Simulation summary

formula, symmetry, case, functional, remark, surface energy [J/m²]
ordered Zr0.5Ti0.5Si2(0 1 0) surface, No. 38, 7.2 Å thick layer, DFT (LDA), doubtful: it includes the strain energy of another functional's geometry, 2.32
CN4Ta2V3(1 1 0) surface, No. 139, 4.2 Å thick layer, DFT-PBEsol, -, 1.33
Cu2O, Pn-3m, "(111) surface, 4.9 Å film", MACE-MPA-0 (machine-learned potential), -, 0.76
InBi, P4/nmm, "(001) surface, 14.7 Å film", DFT-PBE, doubtful: it includes the strain energy of another functional's geometry, 0.17